Computed values

H in place of one Rh atom 4.3 Å below the Al/Rh-terminated RhAl(110) surface, H sits at the side of the vacancy, whose formation is included
functional: rev-vdW-DF2
remark: this method missed its lab check on pure metals
substitution energy (H taken from gaseous ½ H2, Rh returned to solid Rh): 2.70 eV